Calculated properties

According to PBEsol+DMFT, orthorhombic Rh3Co4Ti in Pmm2 has a maximum long-time d-shell magnetic moment in the paramagnetic phase of 0.989 μB, a maximum short-time (τ = 0) d-shell moment of 1.697 μB and a ratio of the quasiparticle effective mass to the band mass of 1.935.
According to HSE06, indium on the gallium site in monoclinic SrCaPdGa in C2 (1-in-7 replacement) has a N(E) within ~0.4 eV of EF of 0.496 states/eV per atom.